Within r2SCAN+rVV10//rev-vdW-DF2, an adlayer of WCp on Si-terminated tetragonal WSi2(112) (1.66 nm² cell) (remark: not checked against measurements; the surface itself rearranges; at best metastable in rev-vdW-DF2; a forced packing, past saturation) is found to have a ΔE_f per adsorbate at 5.4 nm^-2 vs. W(s), CH4(g), H2(g), mean of 7.48 eV. F/RhSi(011) with Si termination (MnP-type, b < a < c setting) (slab cell with a surface area of 1.58 nm²) was studied in rev-vdW-DF2 (remark: not checked against measurements; the surface itself rearranges; lies above a mixture of thinner and denser layers in rev-vdW-DF2; may be far too high, as forms that rebuild the surface were set aside), where its ΔE_f per adsorbate at 10.1 nm^-2 vs. F2(g), mean equals -3.65 eV. SiCl adsorbed on Mo(111) (slab cell with a surface area of 1.2 nm²) was studied in r2SCAN+rVV10//rev-vdW-DF2 (remark: at best metastable in rev-vdW-DF2), where its coverage-dependent average formation energy per adsorbate, θ = 9.2 nm⁻², relative to SiH4, HCl and H2 in the gas phase equals -2.65 eV and its coverage-dependent average formation energy per adsorbate, θ = 11.6 nm⁻², relative to SiH4, HCl and H2 in the gas phase equals -2.17 eV. EtCp/Ir(211) (slab cell with a surface area of 1.09 nm²) was studied in RPBE//rev-vdW-DF2 (remark: not checked against measurements), where its integral formation energy per adsorbate at 0.9 nm⁻², CH4(g)/H2(g) references equals 6.50 eV, its integral formation energy per adsorbate at 1.8 nm⁻², CH4(g)/H2(g) references equals 6.69 eV and its integral formation energy per adsorbate at 2.7 nm⁻², CH4(g)/H2(g) references equals 7.10 eV. an adlayer of MoCp on Si-terminated Mo3Si(110) (1.35 nm² cell) was studied in r2SCAN+rVV10//rev-vdW-DF2 (remark: not checked against measurements; at best metastable in rev-vdW-DF2; lies above a mixture of thinner and denser layers in rev-vdW-DF2), where its ΔE_f per adsorbate at 3.7 nm^-2 vs. Mo(s), CH4(g), H2(g), mean equals 5.74 eV. Within r2SCAN+rVV10//rev-vdW-DF2, CN adsorbed on Al/Rh-terminated RhAl(110) (slab cell with a surface area of 1.01 nm²) (remark: not checked against measurements; the surface itself rearranges; lies above a mixture of thinner and denser layers in rev-vdW-DF2; may be far too high, as forms that rebuild the surface were set aside) is found to have a coverage-dependent average formation energy per adsorbate, θ = 9.9 nm⁻², relative to CH4, NH3 and H2 in the gas phase of 3.27 eV. Within r2SCAN+rVV10//rev-vdW-DF2, an adlayer of RuCp on Ru(0001) (1.59 nm² cell) (remark: not checked against measurements) is found to have a ΔE_f per adsorbate at 4.4 nm^-2 vs. Ru(s), CH4(g), H2(g), mean of 5.79 eV. adsorbed layer of H atoms on Al-terminated Al3Ta(110) (slab cell with a surface area of 1.4 nm²) was studied in RPBE//rev-vdW-DF2 (remark: not checked against measurements), where its ΔE_f per adsorbate at 0.7 nm^-2 vs. H2(g), mean equals 0.14 eV, its ΔE_f per adsorbate at 6.5 nm^-2 vs. H2(g), mean equals -0.02 eV, its ΔE_f per adsorbate at 8.6 nm^-2 vs. H2(g), mean equals -0.04 eV, its ΔE_f per adsorbate at 10.8 nm^-2 vs. H2(g), mean equals -0.04 eV and its ΔE_f per adsorbate at 12.9 nm^-2 vs. H2(g), mean equals -0.04 eV. an adsorbed NH2 layer on Sc/Si-terminated ScSi(010) (lattice constants c < a < b) (slab cell with a surface area of 1.16 nm²) was studied in rev-vdW-DF2 (remark: not checked against measurements; the surface itself rearranges; lies above a mixture of thinner and denser layers in rev-vdW-DF2), where its integral formation energy per adsorbate at 11.2 nm⁻², NH3(g)/H2(g) references equals -0.74 eV. Within r2SCAN+rVV10//rev-vdW-DF2, an adlayer of atomic H on Cu(111) (0.9 nm² cell) is found to have a ΔE_f per adsorbate at 1.1 nm^-2 vs. H2(g), mean of -0.36 eV, a ΔE_f per adsorbate at 4.4 nm^-2 vs. H2(g), mean of -0.36 eV, a ΔE_f per adsorbate at 6.7 nm^-2 vs. H2(g), mean of -0.36 eV, a ΔE_f per adsorbate at 8.9 nm^-2 vs. H2(g), mean of -0.34 eV, a ΔE_f per adsorbate at 11.1 nm^-2 vs. H2(g), mean of -0.35 eV and a ΔE_f per adsorbate at 13.3 nm^-2 vs. H2(g), mean of -0.35 eV. Within RPBE//rev-vdW-DF2, H adatom overlayer on Ni/Si-terminated NiSi(111) (slab cell with a surface area of 1.16 nm²) (remark: not checked against measurements; the surface itself rearranges) is found to have a ΔE_f per adsorbate at 10.4 nm^-2 vs. H2(g), mean of -0.13 eV and a ΔE_f per adsorbate at 23.3 nm^-2 vs. H2(g), mean of 0.20 eV. Within rev-vdW-DF2, CN-covered Al-terminated γ-TiAl(110) (slab cell with a surface area of 1.37 nm²) (remark: not checked against measurements; the surface itself rearranges; lies above a mixture of thinner and denser layers in rev-vdW-DF2; may be far too high, as forms that rebuild the surface were set aside) is found to have a coverage-dependent average formation energy per adsorbate, θ = 11.7 nm⁻², relative to CH4, NH3 and H2 in the gas phase of 1.59 eV.